Calculated properties

orthorhombic Sn₃Fe₆Ti₂Hf [Immm, orthorhombic] was studied in LDA (remark: doubtful: it includes the strain energy of another functional's geometry), where its E_form equals -0.40 eV per atom.